Simulation summary

Q: What does r²SCAN give for Cr4SnSe8 [F-43m]?
A: The sizes of spin moments (with spin-orbit coupling, Cr) is 2.92 μB and the net spin moment (with spin-orbit coupling) is 11.95 μB per formula unit.

Q: What does r²SCAN+rVV10 give for C18H22CuN4O8S2 [P-1]?
A: The shear modulus is 9.4 GPa, the Young's modulus is 24.5 GPa, the Poisson ratio is 0.30, the density is 1.88 g/cm³, the hydrostatic bulk modulus is 18.1 GPa and the universal anisotropy index is 4.8.

Q: What does r²SCAN give for Mg4In3Ga2 [C2/m]?
A: The permittivity at 633 nm (ε1) is -21 and the permittivity at 633 nm (ε2) is 30.

Q: What does r²SCAN give for RbAgF4 [I4/mcm]?
A: The electron density of states mass is 11 m_e, the effective density of conduction states at 300 K is 9.5e+20 per cm³, the distance to the next conduction band is 0.00 eV, the hole mass is 6.6 m_e, the hole density of states mass is 6.5 m_e and the effective density of valence states at 300 K is 4.1e+20 per cm³.

Q: What does r²SCAN give for Cu5PdS4 [Pmmn]?
A: The reflectance (450 nm) is 22 %, the reflectance (550 nm) is 20 %, the reflectance (633 nm) is 34 % and the reflectance (650 nm) is 37 %.

Task: estimate the r²SCAN result for La2Mg2Ru [C2/c].
Answer: states at the Fermi level per eV per atom of its element (La 5d) 1.19, states at the Fermi level per eV per atom of its element (La 4f) 0.11 and states at the Fermi level per eV per atom of its element (Ru 4d) 0.61

Task: estimate the r²SCAN result for La4Zn5Ge6 [Cmc21].
Answer: calculated band gap 0.00 eV

Task: estimate the r²SCAN result for Sc2Ir5GaSi2 [P4/mbm].
Answer: formation energy -0.94 eV per atom

Q: What does r²SCAN+rVV10 give for RbAg5Cl8 [P-1]?
A: The formation energy is -0.87 eV per atom.

Task: estimate the r²SCAN result for Sr2Au4In3 [Cmce].
Answer: absorption of a small sphere in water (400 to 700 nm) 19 μm²/μm³ and absorption of a small sphere in water (700 to 1350 nm) 3.1 μm²/μm³

Q: What does r²SCAN give for Ca2InRh3O8 [R3m]?
A: The mean Bader basin volume (Ca) is 11.9 Å³, the mean Bader basin volume (In) is 16.2 Å³, the mean Bader basin volume (Rh) is 12.6 Å³ and the mean Bader basin volume (O) is 12.6 Å³.

Q: What does HSE06 give for AcCrUO6 [P-31c]?
A: The calculated band gap is 3.16 eV.

Q: What does r²SCAN give for BaGa4 [I4/mmm]?
A: The electrons per atom (filled shells, Ba 5p) is 5.9, the band centre from the Fermi level (filled shells, Ba 5p) is -13.71 eV, the electrons per atom (filled shells, Ga 4s) is 1.1, the band centre from the Fermi level (filled shells, Ga 4s) is -6.37 eV, the electrons per atom (filled shells, Ga 4p) is 2.3 and the band centre from the Fermi level (filled shells, Ga 4p) is -3.25 eV.

Task: estimate the r²SCAN result for YNiGa2 [Cmcm].
Answer: permittivity at 633 nm (ε1) -5.7 and permittivity at 633 nm (ε2) 21

Q: What does HSE06 give for K2PuF7 [C2/c]?
A: The calculated least direct gap is 3.21 eV.

Q: What does r²SCAN+rVV10 give for MnTi5S10 [P-3m1]?
A: The net magnetic moment is 0.19 μB per atom.

Q: What does r²SCAN give for Ag3CrO4Cl [P4/nmm]?
A: The bulk modulus is 67 GPa.

Task: estimate the HSE06 result for Rh3S8 [P21/c].
Answer: calculated band gap 0.00 eV

Task: estimate the r²SCAN result for ScNi2Si [P63/mmc].
Answer: reflectance (450 nm) 44 %, reflectance (550 nm) 40 %, reflectance (633 nm) 41 % and reflectance (650 nm) 41 %

Task: estimate the r²SCAN+rVV10 result for C14H14ClNO2S [P-1].
Answer: electron density of states mass 3.1 m_e, effective density of conduction states at 300 K 1.4e+20 per cm³, distance to the next conduction band 0.11 eV, hole mass 11 m_e, hole density of states mass 7.0 m_e and effective density of valence states at 300 K 4.7e+20 per cm³

Task: estimate the r²SCAN result for FeIr2Pt [P2/m].
Answer: mean Bader basin volume (Fe) 9.7 Å³, mean Bader basin volume (Ir) 15.4 Å³ and mean Bader basin volume (Pt) 15.8 Å³

Q: What does r²SCAN give for TaPdPtCu [I-4m2]?
A: The interband ε2 (0.5 eV) is 49, the interband ε2 (0.75 eV) is 36, the interband ε2 (1 eV) is 33, the interband ε2 (1.25 eV) is 28, the interband ε2 (1.5 eV) is 24 and the interband ε2 (2 eV) is 20.

Task: estimate the r²SCAN+rVV10 result for Rb4TlSbCl12 [P4/mmm].
Answer: formation energy -1.63 eV per atom

Q: What does r²SCAN+U give for In2CrF8 [C2/m]?
A: The field gradient Vzz (In) is -6.66 ×10²¹ V/m², the field gradient's asymmetry (In) is 0.47, the quadrupole coupling size (In) is 124 MHz, the highest NQR line (In) is 20.3 MHz, the field gradient Vzz (Cr) is 6.76 ×10²¹ V/m² and the field gradient's asymmetry (Cr) is 0.32.

Q: What does r²SCAN give for Cu5Zn4 [I4/mmm]?
A: The absorption of a small sphere in water (400 to 700 nm) is 21 μm²/μm³ and the absorption of a small sphere in water (700 to 1350 nm) is 0.54 μm²/μm³.

Q: What does r²SCAN give for FeRhIr2 [I4/mmm]?
A: The unscreened plasma energy of free electrons is 5.75 eV, the least unscreened plasma energy over polarisations is 5.16 eV, the plasmonic quality −ε1/ε2 at 633 nm is 0.28, the sunlight absorbed by an opaque piece is 27 %, the daylight through a 10 nm film is 8 % and the width of hyperbolic range is 0.00 eV.

Task: estimate the r²SCAN result for fluorite CdF2.
Answer: mean Bader basin volume (Cd) 13.6 Å³ and mean Bader basin volume (F) 12.7 Å³

Task: estimate the r²SCAN result for Ca2Pd3PtAl4 [P-4m2].
Answer: electrons per atom (filled shells, Pd 4d) 9.4, band centre from the Fermi level (filled shells, Pd 4d) -3.82 eV, electrons per atom (filled shells, Pt 5d) 9.2, band centre from the Fermi level (filled shells, Pt 5d) -3.91 eV, electrons per atom (filled shells, Al 3p) 2.3 and band centre from the Fermi level (filled shells, Al 3p) -3.06 eV

Task: estimate the r²SCAN+rVV10 result for tin-119 Mössbauer spectra of SnTe2 [I4/mmm].
Answer: isomer shift against CaSnO3 or SnO2 (Sn) 3.34 mm/s, quadrupole splitting (Sn) 0.21 mm/s, field gradient Vzz (Sn) -2.53 ×10²¹ V/m² and field gradient's asymmetry (Sn) 0.00

Task: estimate the r²SCAN result for La2AuAl3 [Fmmm].
Answer: volume 24.9 Å³ per atom

Task: estimate the HSE06 result for RbInP2Se7 [C2].
Answer: calculated band gap 2.14 eV

Q: What does r²SCAN+rVV10 give for RbMgInP2 [C2/m]?
A: The distance to the next valence band is 0.00 eV.